DFT results

Li2B4O7 (I41cd), conduction electrons by HSE06 + SOC => Seebeck coefficient (1e+18 cm⁻³ doping, 600 K) -533 μV/K, Seebeck coefficient (1e+19 cm⁻³ doping, 600 K) -337 μV/K, Seebeck coefficient (1e+20 cm⁻³ doping, 600 K) -154 μV/K, Seebeck coefficient (1e+21 cm⁻³ doping, 600 K) -42 μV/K
K2Pb2O3 (I213), p-type carriers by r2SCAN + SOC => Seebeck coefficient (1e+18 cm⁻³ doping, 600 K) 443 μV/K, Seebeck coefficient (1e+19 cm⁻³ doping, 600 K) 251 μV/K, Seebeck coefficient (1e+20 cm⁻³ doping, 600 K) 97 μV/K
β-quartz BeF2, p-type carriers by r2SCAN + SOC (remark: The holes are so heavy that they may hop rather than move in bands, which the calculation assumes) => Seebeck coefficient (1e+18 cm⁻³ doping, 600 K) 896 μV/K, Seebeck coefficient (1e+19 cm⁻³ doping, 600 K) 697 μV/K, Seebeck coefficient (1e+20 cm⁻³ doping, 600 K) 499 μV/K, Seebeck coefficient (1e+21 cm⁻³ doping, 600 K) 300 μV/K
In7GeIrO8 (F-43m), holes by r2SCAN + SOC (remark: The undoped crystal's own electrons and holes change the coefficient by 10 μV/K or more up to 10¹⁸ per cm³ at 600 K and up to 10²⁰ at 900 K, and the second set's often at heavier doping and lower temperature too. Those values, of which some even have their sign reversed, hang on the gap, and on giving electrons and holes the same relaxation time. r2SCAN usually makes a gap too narrow. HSE06 gives these bands a gap of 1.29 eV; The holes are so heavy that they may hop rather than move in bands, which the calculation assumes) => Seebeck coefficient (1e+18 cm⁻³ doping, 600 K) 320 μV/K, Seebeck coefficient (1e+19 cm⁻³ doping, 600 K) 599 μV/K, Seebeck coefficient (1e+20 cm⁻³ doping, 600 K) 408 μV/K, Seebeck coefficient (1e+21 cm⁻³ doping, 600 K) 205 μV/K
SrO3 (Aea2), conduction electrons by HSE06 + SOC => Seebeck coefficient (1e+18 cm⁻³ doping, 600 K) -608 μV/K, Seebeck coefficient (1e+19 cm⁻³ doping, 600 K) -411 μV/K, Seebeck coefficient (1e+20 cm⁻³ doping, 600 K) -221 μV/K, Seebeck coefficient (1e+21 cm⁻³ doping, 600 K) -86 μV/K
Sr5Si2N6 (C2/c), electrons by HSE06 + SOC => Seebeck coefficient (1e+18 cm⁻³ doping, 600 K) -470 μV/K, Seebeck coefficient (1e+19 cm⁻³ doping, 600 K) -276 μV/K, Seebeck coefficient (1e+20 cm⁻³ doping, 600 K) -105 μV/K
Hf(CN2)2 (Pbcn), electrons by HSE06 + SOC => Seebeck coefficient (1e+18 cm⁻³ doping, 600 K) -645 μV/K, Seebeck coefficient (1e+19 cm⁻³ doping, 600 K) -448 μV/K, Seebeck coefficient (1e+20 cm⁻³ doping, 600 K) -262 μV/K, Seebeck coefficient (1e+21 cm⁻³ doping, 600 K) -128 μV/K
cubic perovskite RbCdF3, p-type carriers by HSE06 + SOC => Seebeck coefficient (1e+18 cm⁻³ doping, 600 K) 751 μV/K, Seebeck coefficient (1e+19 cm⁻³ doping, 600 K) 552 μV/K, Seebeck coefficient (1e+20 cm⁻³ doping, 600 K) 354 μV/K, Seebeck coefficient (1e+21 cm⁻³ doping, 600 K) 156 μV/K
CoInTeO6 (P312), conduction electrons by r2SCAN+U + SOC => Seebeck coefficient (1e+18 cm⁻³ doping, 600 K) -443 μV/K, Seebeck coefficient (1e+19 cm⁻³ doping, 600 K) -250 μV/K, Seebeck coefficient (1e+20 cm⁻³ doping, 600 K) -92 μV/K
SrLa2WO7 (P21/c), holes by r2SCAN + SOC (remark: The holes are so heavy that they may hop rather than move in bands, which the calculation assumes) => Seebeck coefficient (1e+18 cm⁻³ doping, 600 K) 785 μV/K, Seebeck coefficient (1e+19 cm⁻³ doping, 600 K) 586 μV/K, Seebeck coefficient (1e+20 cm⁻³ doping, 600 K) 388 μV/K, Seebeck coefficient (1e+21 cm⁻³ doping, 600 K) 192 μV/K
Pb8Zn(BO3)6 (R-3), conduction electrons by HSE06 + SOC => Seebeck coefficient (1e+18 cm⁻³ doping, 600 K) -720 μV/K, Seebeck coefficient (1e+19 cm⁻³ doping, 600 K) -522 μV/K, Seebeck coefficient (1e+20 cm⁻³ doping, 600 K) -323 μV/K, Seebeck coefficient (1e+21 cm⁻³ doping, 600 K) -118 μV/K
GaSbS3 (Pnma), p-type carriers by HSE06 + SOC => Seebeck coefficient (1e+18 cm⁻³ doping, 600 K) 738 μV/K, Seebeck coefficient (1e+19 cm⁻³ doping, 600 K) 540 μV/K, Seebeck coefficient (1e+20 cm⁻³ doping, 600 K) 342 μV/K, Seebeck coefficient (1e+21 cm⁻³ doping, 600 K) 147 μV/K
AlB2-type MgB2 (P6/mmm), p-type carriers by HSE06 + SOC => Seebeck coefficient (1e+18 cm⁻³ doping, 600 K) 5 μV/K, Seebeck coefficient (1e+19 cm⁻³ doping, 600 K) 5 μV/K, Seebeck coefficient (1e+20 cm⁻³ doping, 600 K) 5 μV/K, Seebeck coefficient (1e+21 cm⁻³ doping, 600 K) 5 μV/K
Rb2Ba3Cu2Sb2S10 (C2/m), conduction electrons by r2SCAN + SOC => Seebeck coefficient (1e+18 cm⁻³ doping, 600 K) -684 μV/K, Seebeck coefficient (1e+19 cm⁻³ doping, 600 K) -486 μV/K, Seebeck coefficient (1e+20 cm⁻³ doping, 600 K) -289 μV/K, Seebeck coefficient (1e+21 cm⁻³ doping, 600 K) -99 μV/K
Ga2TeSe4 (I4/m), p-type carriers by r2SCAN + SOC => Seebeck coefficient (1e+18 cm⁻³ doping, 600 K) 682 μV/K, Seebeck coefficient (1e+19 cm⁻³ doping, 600 K) 484 μV/K, Seebeck coefficient (1e+20 cm⁻³ doping, 600 K) 291 μV/K, Seebeck coefficient (1e+21 cm⁻³ doping, 600 K) 136 μV/K
Ca3WO6 (R-3), electrons by r2SCAN + SOC => Seebeck coefficient (1e+18 cm⁻³ doping, 600 K) -738 μV/K, Seebeck coefficient (1e+19 cm⁻³ doping, 600 K) -539 μV/K, Seebeck coefficient (1e+20 cm⁻³ doping, 600 K) -341 μV/K, Seebeck coefficient (1e+21 cm⁻³ doping, 600 K) -144 μV/K